DFT results

r2SCAN meta-GGA run on Ga2S4Sr (Fddd) finished: elastic constant (C11) = 104 GPa, elastic constant (C12) = 22.0 GPa, elastic constant (C13) = 25.1 GPa, elastic constant (C22) = 88.9 GPa, elastic constant (C23) = 23.9 GPa, elastic constant (C33) = 59.0 GPa
r2SCAN meta-GGA run on Nb2Ru3Ta (Pmma) finished: magnetic moment = 0.0 μB per atom